Computed values

When Pᵢ in Ta (#229) (most stable site, P next to 6 Ta, P taken from P2 gas) is calculated with RPBE on rescaled r2SCAN geometries (remark: not checked against measurements), the solution energy without ZPE correction is -0.35 eV and the solution energy E_sol with r²SCAN ZPE is -0.30 eV.
When Rh_Mo in Mo1 N1 (#62) (rich limits set by the pure elements or spontaneous vacancies, ignoring other compounds) is calculated with RPBE on r2SCAN geometries (remark: not checked against measurements; the perfect host can distort, which makes this less sure), the Rh impurity formation energy in the Mo-rich limit, referenced to bulk Rh is 2.24 eV and the Rh impurity formation energy in the N-rich limit, referenced to bulk Rh is 1.81 eV.
We ran PBEsol on r2SCAN geometries on an Zn atom inserted into amorphous Y₂O₃ (charge +1, Fermi level at mid-gap, mean over cells' lowest sites) (remark: not checked against measurements; a learned potential made the glass; the glass settled further in some cells) and found that its solution energy referenced to bulk Zn is 0.06 eV and its incorporation energy relative to an isolated Zn atom is -1.53 eV.
We ran r2SCAN+rVV10 on one triplet O2 molecule in Y₂Si₂O₇ in non-crystalline form (at one cell's lowest site, centred 2.4 Å from the nearest atom of the undisturbed glass, closest contact O to Y 2.65 Å) (remark: not checked against measurements; a learned potential made the glass; the search can miss sites where the gas takes an electron or reacts) and found that its E_sol (vs. free gas, < 0 if bound) is -0.03 eV and its zero-point energy (ZPE) contribution to the energy of solution is 0.05 eV.